GGA-PBEsol gives Zn2CdS3 in P31m, No. 157 a minimum optical phonon frequency ω_min at the Γ point (imaginary modes negative) of 56.71 1/cm, an isotropic average of the lattice thermal conductivity tensor at 300 K of 11.33 W/m·K, an in-plane (⊥ c) lattice thermal conductivity at 300 K of 11.24 W/m·K, a κ_L,c(300 K) of 11.51 W/m·K and a lattice thermal conductivity (κ_xx + κ_yy + κ_zz)/3 at 300 K with one isotope per element of 11.90 W/m·K.